Formula  Symmetry  Case  Theory  Result  experimental value
Zn(NO3)2·2H2O  P21/c  -  r2SCAN+rVV10  crystallographic density Dx 2.70 g/cc; cohesive energy (E_coh) 3.73 eV/atom  -
Ga2InKRb  I4/mmm, tetragonal  -  r²SCAN  crystallographic density Dx 4.01 g/cc; ΔE vs. competing phases 10 meV/atom; cohesive energy (E_coh) 2.17 eV/atom  -
Zn3Mn5O12  P1  -  GGA-PBE  crystallographic density Dx 5.48 g/cc; ΔE vs. competing phases 19 meV/atom; cohesive energy (E_coh) 4.61 eV/atom  -
NiTa3Se  Pmc2_1, orthorhombic  -  r2SCAN+rVV10  crystallographic density Dx 14.49 g/cc; ΔE vs. competing phases 173 meV/atom; cohesive energy (E_coh) 6.81 eV/atom; density of states at the Fermi energy 0.49 per eV per atom  -
Li2CdF4  P21/c  -  r²SCAN  crystallographic density Dx 3.74 g/cc; ΔE vs. competing phases 76 meV/atom; cohesive energy (E_coh) 3.91 eV/atom  -
Mn2Cs7F11  I4/mmm, tetragonal  -  r2SCAN+U  crystallographic density Dx 4.70 g/cc; ΔE vs. competing phases 2 meV/atom  -
CsWMoCl7  P21  -  r2SCAN+U+rVV10  crystallographic density Dx 4.18 g/cc; ΔE vs. competing phases 25 meV/atom  -
VAg3Se4  P-43m, cubic  -  r2SCAN+rVV10  crystallographic density Dx 5.09 g/cc; ΔE vs. competing phases 66 meV/atom; cohesive energy (E_coh) 3.49 eV/atom  -
Fe4Ca3O9  C2/m, monoclinic  -  r2SCAN+U  crystallographic density Dx 4.46 g/cc; ΔE vs. competing phases 51 meV/atom  -
CoAgF5  C2/c, monoclinic  -  r²SCAN  crystallographic density Dx 4.53 g/cc; ΔE vs. competing phases 0 meV/atom; cohesive energy (E_coh) 3.52 eV/atom  -
IrThAs  I4_1md, tetragonal  -  GGA-PBE  crystallographic density Dx 12.79 g/cc; cohesive energy (E_coh) 6.58 eV/atom; density of states at the Fermi energy 0.62 per eV per atom  -
Rb2CuCl4·2H2O  P42/mnm  -  r2SCAN+rVV10  crystallographic density Dx 3.06 g/cc; ΔE vs. competing phases -3 meV/atom; cohesive energy (E_coh) 3.41 eV/atom  -
Pt2MoW  Pmm2, orthorhombic  -  r²SCAN  crystallographic density Dx 18.31 g/cc; ΔE vs. competing phases 6 meV/atom; cohesive energy (E_coh) 6.54 eV/atom; density of states at the Fermi energy 0.65 per eV per atom  -
V2PbO6  C2/c, monoclinic  -  r2SCAN+rVV10  crystallographic density Dx 6.10 g/cc; ΔE vs. competing phases 39 meV/atom; cohesive energy (E_coh) 5.64 eV/atom  V2PbO6 (Pnma): density = 5.88 g/cm³
Ba3Ni2O12P2  R-3m, rhombohedral  -  r2SCAN+U  crystallographic density Dx 4.92 g/cc; ΔE vs. competing phases 50 meV/atom; density of states at the Fermi energy 0.38 per eV per atom  -
FeMn3P4  Cc, monoclinic  -  r²SCAN  crystallographic density Dx 6.04 g/cc; ΔE vs. competing phases 31 meV/atom; cohesive energy (E_coh) 3.99 eV/atom; density of states at the Fermi energy 0.45 per eV per atom  -
La3Ni2Pd2Zn4  Immm  no spin  r²SCAN  crystallographic density Dx 7.79 g/cc; cohesive energy (E_coh) 3.71 eV/atom; density of states at the Fermi energy 0.57 per eV per atom  -
Na5CsS3  P-3m1, trigonal  -  r²SCAN  crystallographic density Dx 2.36 g/cc; ΔE vs. competing phases 48 meV/atom; cohesive energy (E_coh) 2.89 eV/atom  -
TiFeF6  P-1, triclinic  -  r2SCAN+U  crystallographic density Dx 3.36 g/cc; ΔE vs. competing phases -50 meV/atom  -
CrAgO2  C2/m, monoclinic  -  GGA-PBEsol  crystallographic density Dx 6.92 g/cc  CrAgO2 (R-3m): density = 6850 kg/m³
AgLiF4  Pmna, orthorhombic  -  r²SCAN  crystallographic density Dx 4.34 g/cc; ΔE vs. competing phases 36 meV/atom; cohesive energy (E_coh) 3.18 eV/atom  -
Pa2LuBa2CsO9  P-3m1, trigonal  -  r²SCAN  crystallographic density Dx 7.77 g/cc; ΔE vs. competing phases 7 meV/atom; cohesive energy (E_coh) 6.68 eV/atom  -
La2Pd3Cu14  R-3m  -  r²SCAN  crystallographic density Dx 8.78 g/cc; cohesive energy (E_coh) 4.11 eV/atom; density of states at the Fermi energy 0.33 per eV per atom  -
NbCrNa2O4  P6_3/mmc, hexagonal  -  r²SCAN  crystallographic density Dx 5.04 g/cc; ΔE vs. competing phases 0 meV/atom; cohesive energy (E_coh) 5.31 eV/atom  -
IrZr4Si4  C2/m, monoclinic  -  r²SCAN  crystallographic density Dx 7.20 g/cc; ΔE vs. competing phases 2 meV/atom; cohesive energy (E_coh) 6.45 eV/atom; density of states at the Fermi energy 0.31 per eV per atom  -
CaPd3Al2  Imma  no spin  r²SCAN  crystallographic density Dx 6.47 g/cc; cohesive energy (E_coh) 4.48 eV/atom; density of states at the Fermi energy 0.246 per eV per atom  -
Na2B4O10C2  P1, triclinic  -  r²SCAN  crystallographic density Dx 2.14 g/cc; ΔE vs. competing phases 71 meV/atom; cohesive energy (E_coh) 6.03 eV/atom  -
BeY2Ca2N4  P4/nmm, tetragonal  -  r²SCAN  crystallographic density Dx 4.13 g/cc; ΔE vs. competing phases 14 meV/atom; cohesive energy (E_coh) 5.42 eV/atom  -
V2Ru4BeAs  P4/mmm  -  r²SCAN  crystallographic density Dx 9.60 g/cc; cohesive energy (E_coh) 5.55 eV/atom; density of states at the Fermi energy 0.12 per eV per atom  -
HfFeO3  Pnma, orthorhombic  -  r2SCAN+U  crystallographic density Dx 8.15 g/cc; ΔE vs. competing phases 81 meV/atom  -
Fe2SiN3  Cmc2_1, orthorhombic  -  r²SCAN  crystallographic density Dx 4.75 g/cc; ΔE vs. competing phases 62 meV/atom; cohesive energy (E_coh) 5.25 eV/atom; density of states at the Fermi energy 0.23 per eV per atom  -
WSr3O6  P2_1/c, monoclinic  -  r²SCAN  crystallographic density Dx 6.11 g/cc; ΔE vs. competing phases 6 meV/atom; cohesive energy (E_coh) 6.03 eV/atom  -